We ran r2SCAN on BaLaPt2Zn2 (P-3m1) and found that its volume is 24 Å³ per atom.